tetragonal Ta2W2Mo (space group I4mm), +1% [100] uniaxial strain; EAM (force field) (remark: without LO-TO splitting); highest zone-center phonon: 202 cm-1
monoclinic Ti2SO2 (space group C2); SevenNet-l3i5 (machine-learned potential); volume: 13 Å³/atom